Within r2SCAN, Sr2Pt6BP in R-3m is found to have a mean atomic volume of 18 Å3/atom.
NpNaK₂Br₆ in P2₁/c, #14 was studied in r2SCAN+rVV10, where its magnetization M equals 0.4 μB/atom.
Within r2SCAN+rVV10, Pt₂Ba₆HI₃ in C2/m, #12 is found to have a density of states at the Fermi level with spin-orbit coupling of 0.60 per eV per atom.
GaRu₆Nb₅ in C2/m, #12 was studied in r2SCAN, where its Nb 4d partial density of states at the Fermi level per eV per Nb atom equals 0.84, its Ru 4d partial density of states at the Fermi level per eV per Ru atom equals 0.57, its Ga 4s partial density of states at the Fermi level per eV per Ga atom equals 0.035 and its Ga 4p partial density of states at the Fermi level per eV per Ga atom equals 0.22.
Ba2RhSn in R3m was studied in r2SCAN+rVV10, where its number of 5p electrons per tin atom in filled states equals 3.3 and its mean energy of the filled tin 5p states measured from the Fermi level equals -2.17 eV.
Within r2SCAN, TiCr₂Li₃Se₆ in C2/m, #12 is found to have a mean atomic volume of 19 Å3/atom.
Within r2SCAN, BaNiCuSb2 in I-4m2 is found to have a density of states at the Fermi level with spin-orbit coupling of 0.37 per eV per atom.
Zn₄MgBa₂Ge₃ in P4̄m2, #115 was studied in r2SCAN, where its C11 equals 97.8 GPa, its C12 equals 29.3 GPa, its C13 equals 37.2 GPa, its C33 equals 85.3 GPa, its C44 equals 42.0 GPa and its C66 equals 39.4 GPa.
ThLa₂PN₅ in I4/mcm, #140 was studied in r2SCAN, where its energy above hull (E_hull) equals 1 meV/atom, its E_coh equals 6.09 eV per atom, its mass per unit volume equals 8.06 g cm⁻³ and its formation energy per atom including spin-orbit coupling equals -1.522 eV per atom.
Within r2SCAN, La3Ag2Zn in P4/mmm is found to have a theoretical bandgap of 0.0 eV.
Within r2SCAN, Mo₄V₅Ti₂ in C2/m, #12 is found to have a principal component of the electric field gradient at the titanium site of -1.03 ×10²¹ V/m², an EFG asymmetry (Ti) of 0.44, a Ti quadrupolar coupling constant CQ (absolute value) of 6.17 MHz and a highest Ti NQR frequency of 1.29 MHz.
Within r2SCAN, UNiBaS₄ in P1̄, #2 is found to have a site-resolved magnetic moment (Ni) of 1.11 μ_B and a site-resolved magnetic moment (U) of -1.67 μ_B.
Within HSE06, Cu₂Ti₃WP₆O₂₄ in P1, #1 is found to have a maximum absolute site-projected moment within W spheres of 0.91 μ_B.
Within r2SCAN+U, Na2NiFeF7 in Imma is found to have a Fe–F nearest-neighbor distance of 1.93 angstrom, a Ni–F nearest-neighbor distance of 1.96 angstrom and a Na–F nearest-neighbor distance of 2.21 angstrom.
Within r2SCAN, AmHfB₂O₆ in R3̄c, #167 is found to have an average Am Bader charge of 1.67 e, an average Hf Bader charge of 2.79 e, an average B Bader charge of 2.42 e and an average O Bader charge of -1.55 e.
Within r2SCAN+U+rVV10, CdCu₂Cs₃Cl₉ in C2/m, #12 is found to have a number of 3p electrons per chlorine atom in filled states of 5.6 and a barycentre of the filled part of the Cl 3p band referenced to the valence band edge Ev of -1.66 eV.
Within r2SCAN, W₂YLaC₃ in Cm, #8 is found to have an absorption cross section per unit volume of a small sphere in water from 400 to 700 nm of 18 μm²/μm³ and an absorption cross section per unit volume of a small sphere in water from 700 to 1350 nm of 5.7 μm²/μm³.
Within r2SCAN, Hf4Ag3Au in P4mm is found to have a ρλ product along the least favorable axis of 22.8 ×10⁻¹⁶ Ω m².
IrPt in P4/nmm was studied in r2SCAN, where its Drude plasma frequency equals 7.57 eV, its r.m.s. Fermi speed equals 5.95 ×10⁵ m/s, its figure of merit ρ0λ equals 5.38 ×10⁻¹⁶ Ω m², its minimum plasma frequency equals 6.61 eV, its largest principal plasma frequency equals 8.01 eV and its resistivity scaling figure of merit ρλ for the best axis equals 4.68 ×10⁻¹⁶ Ω m².
AlNi₃Ta₂ in P6₃/mmc, #194 was studied in r2SCAN, where its K0 equals 212 GPa.
SmGdV2O8 in I-4m2 was studied in r2SCAN, where its local magnetic moment on Gd excluding the Sm 4f moments equals 6.88 μ_B.
Bi3AsS6 in Cmc21 was studied in r2SCAN+rVV10, where its mean atomic volume equals 26 Å3/atom.
C₃₈H₂₈N₂O₈ in P1̄, #2 was studied in r2SCAN+rVV10, where its mean Bader atomic volume of carbon equals 10.3 Å^3, its mean Bader atomic volume of hydrogen equals 5.6 Å^3, its mean Bader atomic volume of oxygen equals 16.9 Å^3 and its mean Bader atomic volume of nitrogen equals 14.3 Å^3.
Within r2SCAN+rVV10, C₃₀H₃₄O₂ in P1̄, #2 is found to have an electron DOS effective mass of 12 m_e, an effective density of states in the conduction band at 300 K of 1e+21 per cm³, a ΔE to next CB of 0.18 eV, a hole effective mass of 18 m_e, an effective hole mass for density of states calculations of 15 m_e and a Nv at 300 K of 1.4e+21 per cm³.
Zr2Pd4Pt in C2/m was studied in r2SCAN, where its Drude plasma frequency equals 3.61 eV, its r.m.s. Fermi speed equals 4.97 ×10⁵ m/s, its figure of merit ρ0λ equals 20.3 ×10⁻¹⁶ Ω m², its minimum plasma frequency equals 3.19 eV, its largest principal plasma frequency equals 3.88 eV and its resistivity scaling figure of merit ρλ for the best axis equals 18.0 ×10⁻¹⁶ Ω m².
K2TcF6 in P42/mnm was studied in r2SCAN, where its site-resolved magnetic moment (Tc) equals 1.74 μ_B.
LaPdF6 in Fm-3m was studied in r2SCAN shifted to the HSE06 gap, where its static refractive index n(0) equals 1.56, its ε_inf equals 2.45, its refractive index at 589 nm equals 1.67, its optical absorption edge at 1 μm⁻¹ (direct transitions only) equals 2.37 eV, its theoretical optical absorption onset relative to Eg equals 0.27 eV and its optical absorption edge at 10 μm⁻¹ (direct transitions only) equals 2.55 eV.
MoWO₆ in P2₁/c, #14 was studied in r2SCAN shifted to the HSE06 gap, where its static refractive index n(0) equals 2.87, its ε_inf equals 8.26, its refractive index at 589 nm equals 3.53, its Δn (long-wavelength limit) equals 0.042, its birefringence Δn at 589 nm equals 0.048 and its optical absorption edge at 1 μm⁻¹ (direct transitions only) equals 2.00 eV.
Within r2SCAN, Al₃In₂PdY₃ in P6̄2m, #189 is found to have a mean atomic volume of 22 Å3/atom.
Within r2SCAN, Pd₈CrV₂ in C2/m, #12 is found to have a μ_0M_s of 0.012 T and a spin polarization at the Fermi level of -22 %.
Within r2SCAN, Cu₃PdNi₂ in R3̄m, #166 is found to have a mean Bader atomic volume of nickel of 11.3 Å^3, a mean Bader atomic volume of palladium of 15.1 Å^3 and a mean Bader atomic volume of copper of 11.0 Å^3.
Within r2SCAN, AlGa₂Rh₂NiHf₃ in Amm2, #38 is found to have a heat of formation of -0.8 eV per atom.